First-principles data

Hf4Te3Se5 (Pm) was studied in r²SCAN, where its calculated least direct gap equals 0.24 eV.